cubic MgCdGe [F-43m] | PET-OMat-S (machine-learned potential) | mixing energy relative to Mg2Ge and Cd2Ge in the Fm-3m structure -9.613 meV/atom
tetragonal Ta4CoAl [P4/mcc], neutral cobalt on the aluminum site, 24-atom supercell, referenced to the pure elements | HSE (remark: doubtful: it includes the strain energy of another functional's geometry) | formation enthalpy 1.18 eV
orthorhombic ScPdP (001) surface [Pnma], 7.4 Å thin film | r²SCAN | mean distance to the closest neighbouring atom 2.511 Å | film thickness measured between the outermost atomic centers 6.171 Å | closest atom–atom distance 2.430 Å
CuCoS2, (11-20) film, about 12 Å thick (on the ordered crystal's own axes), with Cd for the outermost Co | HSE | theoretical band-gap energy 0.00 eV